Calculations on a polar o-phase (Pca21) HfO2 (100) film with 6 layers of metal ions and vacuum on both sides (polar axis [001], HCl-covered surfaces (1 HCl/25 Å² each)) with one-shot HSE06 on r2SCAN+rVV10 orbitals and geometries (remark: not checked against measurements; sensitive to the arrangement of H; the k-mesh can miss a band edge) yield an ionisation energy (mean of both faces) of 8.44 eV, an electron affinity averaged over both surfaces of 2.96 eV and a computed VBM–CBM gap (counting any surface states) of 5.48 eV.